DFT results

SrAl2O(BO3)2 (space group R-3c) by r²SCAN => formation enthalpy -3.1 eV/atom
trigonal Pt$_2$GeTe (space group P3m1, #156) by r²SCAN => formation enthalpy -0.3 eV/atom
cubic CdPdTe (space group F-43m, #216) by GGA-PBE => formation enthalpy -0.3 eV/atom
monoclinic NaMgScBr$_6$ (space group C2, #5) by r2SCAN+rVV10 => formation enthalpy -1.8 eV/atom
cubic ScMgAu$_2$ (space group Fm-3m, #225) by r2SCAN+rVV10 => formation enthalpy -0.8 eV/atom
monoclinic Cs$_3$TlV$_2$O$_6$F$_2$ (space group P2$_1$/m, #11) by r²SCAN => formation enthalpy -2.5 eV/atom
monoclinic CsAu(IO$_3$)$_4$ (space group C2, #5) by r²SCAN => formation enthalpy -0.5 eV/atom
pyrite-type PtP$_2$ (space group Pa-3, #205) by r2SCAN+rVV10 => formation enthalpy -0.8 eV/atom